{"compound": "RuTi", "space_group": "Pm-3m", "system": "point defect Ta(Ru), chemical-potential range limited by precipitation of the pure elements or by vacancies forming spontaneously, without other compounds as competing phases", "method": "RPBE on r2SCAN geometries", "remark": "not checked against measurements", "Ta impurity formation energy in the Ru-rich limit, referenced to bulk Ta [eV]": 1.85, "Ta impurity formation energy in the Ti-rich limit, referenced to bulk Ta [eV]": 0.37}
{"compound": "reaction Rh(acac)(cod)* + O* → Rh(cyclo[CH2CH2CHCHCH2CHCHCH])(acac)* + OH* on Rh(100)", "system": "acac: acetylacetonate, cod: 1,5-cyclooctadiene", "method": "rev-vdW-DF2", "remark": "this method missed its lab check", "activation barrier from reactants adsorbed at infinite separation [eV]": 1.25}
{"compound": "2H-aluminum nitride", "system": "nearest-neighbor Sc(Al)–Be(Al) pair, charge state +1, total spin 1, approximate point group C1", "method": "hybrid DFT (HSE06)", "total spin-up minus spin-down population of the Al atoms [electrons]": 0.01, "total spin-up minus spin-down population of the Be atoms [electrons]": 0.01, "total spin-up minus spin-down population of the N atoms [electrons]": 1.92, "total spin-up minus spin-down population of the Sc atoms [electrons]": 0.06}
{"compound": "gas-phase conversion of Rh(acac) to RhH(SiCl₃)(acac) by oxidative addition of SiHCl₃", "system": "acac: acetylacetonate", "method": "PBE0-D3(BJ)//ωB97X-D3(BJ)", "remark": "the same calculation in ωB97M-V missed its lab check on transition metals' reaction enthalpies; a ground state's spin is unsure; the bond is only partly broken in the product", "ΔHr(T = 298 K) [kJ mol⁻¹]": -212.6}
{"compound": "YF₃(010) slab", "system": "reaction Y* + 3 F* + 2 HCOOH(g) → Y vacancy + YF(HCOO)2(g) + 2 HF(g) at a top Y atom (originally bonded to 8 F), in-plane supercell area: 1.66 nm2", "method": "r2SCAN+rVV10", "remark": "this method missed its lab check on which materials etch", "ΔE_overall per atom removed [eV]": 5.96}
{"compound": "reaction Pt(CH₃)F₅* + H* → PtF₅* + CH₄* on the Pt(111) surface", "method": "harmonic transition-state theory on RPBE//rev-vdW-DF2", "remark": "the saddle is only one stage's, and another may be higher; DFT didn't follow the whole path", "200 °C forward rate constant per site at unit coverages, log10(k/s⁻¹)": -8.5, "300 °C forward rate constant per site at unit coverages, log10(k/s⁻¹)": -4.8, "400 °C forward rate constant per site at unit coverages, log10(k/s⁻¹)": -2.3, "log10(k_rev/s⁻¹) at 300 °C, per site at unit coverages": -4.5}
{"compound": "Si0.5Ge0.5(100), with OH on each dimer's Si and H on its Ge, on alternate sides of the row", "system": "reaction O-H* + Ti(NMe2)4 → O-Ti(NMe2)3* + HNMe2 (first ligand exchange), 1.22 nm² cell", "method": "r2SCAN+rVV10", "remark": "one random arrangement of the alloy", "zero-point correction to Ea from the adsorbed state [eV]": -0.07, "difference in zero-point energy between the transition state and the separated reactants [eV]": -0.06, "zero-point energy correction to the adsorption energy before reaction [eV]": 0.01, "ZPE(separated products) − ZPE(separated reactants) [eV]": 0.04}
{"compound": "aqueous cleavage of the Si-O bond of Si(CH₂CH₂CF₃)(OH)₂-OSiH₃ (a cluster model of a low-k film or a silane's monolayer) by water", "system": "in neat water with 3 additional explicit waters, associative route", "method": "ωB97M-V/C-PCM//B3LYP-D4", "remark": "this method missed its lab check; in ωB97M-V/SMD it lies below a neighboring minimum, so is no barrier from that side", "G_rel of the 1st TS (Si–O formation with 2-fold H transfer, 25 °C, separated reactants as reference) [kJ mol⁻¹]": 106.6, "ΔG_TS2 (Si-O breaking + H transfer, T = 25 °C, relative to the free reactants) [kJ mol⁻¹]": 101.9}
{"compound": "otherwise uncovered silicon (001) surface with 2×1 periodicity", "system": "reaction F* + H* → HF(g) (recombinative desorption) at the two atoms of one dimer (Si-F and Si-H), 2.36 nm² simulation cell", "method": "rev-vdW-DF2//r2SCAN+rVV10", "remark": "not checked against measurements", "reaction energy to the separated products [eV]": 2.81}
{"compound": "B4 zinc oxide", "system": "nearest-neighbor N(O)–In(Zn) pair, charge +1, spin 1/2, about C1 symmetry, nucleus: In with 3 O at 2.05 to 2.07 Å and 1 N at 2.07 Å, part of the defect, 2.07 Å from the atom with the most spin", "method": "PBEsol on HSE06 geometries", "remark": "the isotropic part lacks core polarization", "isotropic hyperfine coupling constant a_iso for ¹¹⁵In [MHz]": -167, "¹¹⁵In dipolar hyperfine coupling T (A∥ = A_iso + 2T) [MHz]": 2.75}
{"compound": "hydroxylated m-ZrO₂(-111) at a bridging OH coverage of 4.5 nm⁻²", "system": "N atom (in C4H12N2Zr; bonded to 2 C and Zr; accepting an H bond from O) of the adsorbed product of the step O-H* + O-Zr(NMe2)3* → (O)2Zr(NMe2)2* + HNMe2 (earlier: Zr(NMe2)4 binds at O-H and loses NMe2 as HNMe2), adsorbate coverage of 0.75 per nm²", "method": "r2SCAN ΔSCF on r2SCAN+rVV10 geometries", "remark": "not checked against measurements; the product may have lower forms", "N 1s BE shift vs. N bonded to 2 C and Zr in TDMAZ vapor [eV]": -0.53, "initial-state term of the N 1s BE shift against N bonded to 2 C and Zr in tetrakis(dimethylamido)zirconium(IV) vapour [eV]": 0.48, "screening part of the nitrogen 1s chemical shift, ref. N bound to 2 C and Zr in gaseous TDMAZ [eV]": -1.01}
{"compound": "surface reaction RuO₄* → RuO₃* + O* on the (110) face of CsCl-type RuSi with mixed Ru–Si termination and 4.1 preadsorbed N(CH₃)₂ per nm²", "system": "periodic surface cell of 0.97 square nanometres", "method": "harmonic transition-state theory on optB88-vdW//rev-vdW-DF2", "remark": "the same calculation in rev-vdW-DF2 missed its lab check on clean surfaces' barriers; the surface itself rearranges; the layer rearranges into a higher form than its reference, and a lower one may exist; only an estimate, as no saddle converged; may be too fast, as any rise to the separated fragments isn't counted", "decadic logarithm of the reactive sticking coefficient at 300 °C in the absence of blocking by the layer": 0.0}
{"compound": "S on N's site with added H near the interface of Al2O3 on GaN(0001)", "system": "Ga-face GaN(0001)/Al₂O₃, interface no. 1, 4.1 Å on the GaN side", "method": "DFT (r2SCAN)", "remark": "one site in one model; its depth differs with its charge; this method missed its lab check", "bond length N-H (q = +2) [Å]": 1.012, "ωe of the N-H stretch, charge state +2 [cm⁻¹]": 3540, "anharmonic N-H stretch wavenumber, charge state +2 [cm⁻¹]": 3393, "harmonic vibrational frequency of the N-D stretch, charge +2 [cm⁻¹]": 2586, "N-D stretch frequency including anharmonicity, defect charge +2 [cm⁻¹]": 2507}
{"compound": "low quartz (silica)", "system": "nearest-neighbor V(O)–S(O) pair, charge -1, spin 1/2, about C1 symmetry, nucleus: Si with 3 O at 1.62 to 1.63 Å and 1 S at 2.07 Å, 3.59 Å from the atom with the most spin", "method": "DD-PBE0 on HSE06 geometries", "remark": "a lower, rearranged state exists", "spin-up minus spin-down electron count in the atom's Voronoi cell [electrons]": 0.007}
{"compound": "zinc blende Zn0.67Mg0.33O with Na on 8.33% of the cation sites and compensating vacancies on 4.17% of the O sites", "system": "stress-free, one quasi-random Zn28Mg16Na4O46 cell", "method": "r2SCAN+rVV10", "effective coordination number (ECN) of O": 3.9, "average bond length lav of O [Å]": 1.966}
{"compound": "H₂SO₄-assisted hydrolysis of the Si-O bond of Si(OH)₃-OH in aqueous solution", "system": "3 additional explicit water molecules, 1 M preassociated etchant, alternative associative pathway, not the lowest path found", "method": "ωB97M-V/SMD//B3LYP-D4", "remark": "this method missed its lab check", "ΔG‡ at 25 °C (maximum rise in G from the reactants or any prior minimum) [kJ mol⁻¹]": 63.0}
{"compound": "amorphous Ga-Zn oxide (Ga:Zn = 1:1)", "system": "O atom (bonded to 1 Ga and 3 Zn; 3.59 Å from the defect) at an O vacancy (charge 0; the missing O was bonded to 2 Ga and 1 Zn; nearest metals Ga at 1.7 Å, Zn at 1.9 Å, Ga at 2.9 Å, Ga at 3.0 Å and Ga at 3.6 Å)", "method": "DFT (r2SCAN)", "remark": "such values missed their lab check; a learned potential made the glass; includes a lasting rearrangement of the glass", "¹⁷O C_Q [MHz]": -3.69, "η (EFG)": 0.69}
{"compound": "reaction Ir(C2H4)2(acac)* → Ir(C2H4)(acac)* + C2H4* on Ir(111) precovered with 5.0 C2H5 per nm²", "system": "1.61 nm² cell, acac: acetylacetonate", "method": "RPBE//rev-vdW-DF2", "remark": "any barrier to entering the layer is left out; DFT didn't follow the whole path", "ETS − E(gas-phase reactant) [eV]": 4.29}
{"compound": "amorphous Ga-Zn oxide (Ga:Zn = 2:1)", "system": "Zn atom (bonded to 5 O; 2.48 Å from the defect) at interstitial H (charge -1; as H on metal; nearest metals Ga at 1.6 Å, Zn at 2.5 Å, Zn at 3.0 Å, Zn at 3.1 Å and Zn at 3.2 Å)", "method": "LAK on r2SCAN geometries", "remark": "such values missed their lab check; a learned potential made the glass; usually not the lowest form at this charge", "zinc-67 quadrupolar coupling C_Q [MHz]": 27.9}
{"compound": "θ-alumina", "system": "nearest-neighbor V(O)–N(O) pair, charge 0, spin 1/2, on the O site with 3 Al at a mean 1.83 Å and the O site with 4 Al at a mean 1.93 Å, about Cs symmetry, nucleus: O with 3 Al at 1.75 to 1.88 Å, 1.75 Å from the atom with the most spin, mean of 2 alike", "method": "r2SCAN on HSE06 geometries", "remark": "this charge is never the stable one", "nuclear quadrupole coupling constant of ¹⁷O [MHz]": 3.88, "spin-up minus spin-down electron count in the atom's Voronoi cell [electrons]": 0.040}
{"compound": "Ge(SiH₃)₂(OH)-GeH₃/OH⁻ etch reaction (SiGe cluster model, Ge-Ge bond breaking, aqueous)", "system": "1 M etchant, 3 more waters treated explicitly, associative channel", "method": "LC-ωPBE-D3(BJ)/SMD//B3LYP-D4", "remark": "this method missed its lab check", "Gibbs free energy ΔG at 25 °C of the second transition state, in which the Ge–Ge bond breaks, referenced to infinitely separated reactants [kJ mol⁻¹]": 85.7}
{"compound": "an O vacancy near the interface of orthorhombic HfO2(100) on amorphous SiO2", "system": "0.7 Å into the orthorhombic HfO2 from interface 1", "method": "TASK", "remark": "one site in one model; the same calculation in HSE06 missed its lab check", "thermodynamic transition level (+1/0) with respect to the valence band maximum of orthorhombic HfO₂ [eV]": 4.51}
{"compound": "amorphous InGaZnO₄ with 6.9 OH/nm²", "system": "band of the torsion of OH bonded to Ga (mixed with the bend of OH bonded to In and Zr; 2 modes per cell) at the reacting site after the step O-ZrCl3* + H2O → O-ZrCl2(OH)* + HCl (earlier: ZrCl4 binds at O-H and loses Cl as HCl), slab model with a cell area of 1.2 nm²", "method": "DFT (PBEsol)", "remark": "not checked against measurements; one small patch, and a learned potential made the glass; other bonds also changed, which the equation doesn't show; the product may have lower forms; rough, from few k-points", "IIR per cell (in-plane, x + y) [km/mol]": 180}
{"compound": "Co (cobalt)", "space_group": "P6₃/mmc", "system": "free-standing [0001] NW (diameter 1.34 nm), 54 atoms per unit cell", "method": "DFT (PBEsol)", "average change in bond distances from the unrelaxed bulk cut to the optimized geometry [%]": -0.9, "greatest width of the nanowire between atomic centres [Å]": 12.1}